Simulation summary

## amorphous In-Ga oxide (In:Ga = 1:5), Ga atom (with a share of the trapped electrons; neighbours O at 1.89, 1.91 and 2.03 Å; nearest metal Ga at 2.44 Å; 2.77 Å from the defect) at interstitial H (charge -1; as a hydroxyl; nearest metals Ga at 2.2 Å, In at 2.6 Å, Ga at 2.8 Å, Ga at 2.8 Å and Ga at 3.1 Å)
LAK on r2SCAN geometries results
remark: such values missed their lab check; a learned potential made the glass; metals trap two of the electrons, and in HSE06 such forms are almost never as stable as charge +1; includes a lasting rearrangement of the glass
⁷¹Ga quadrupolar coupling constant C_Q: 29.5 MHz
asymmetry parameter of the nuclear quadrupole interaction: 0.61

## amorphous Ga2O3, Ga atom (neighbours O at 1.83, 1.92 and 1.96 Å; H at 1.51 Å; nearest metal Ga at 2.85 Å; 1.51 Å from the defect) at interstitial H (charge -1; as H on metal; nearest metals Ga at 1.5 Å, Ga at 2.4 Å, Ga at 3.1 Å, Ga at 3.2 Å and Ga at 3.3 Å)
HSE06 on r2SCAN geometries results
remark: such values missed their lab check; a learned potential made the glass; usually not the lowest form at this charge; the sign means little, as η is near 1
⁷¹Ga quadrupolar coupling constant C_Q: -39.7 MHz
asymmetry parameter of the nuclear quadrupole interaction: 0.98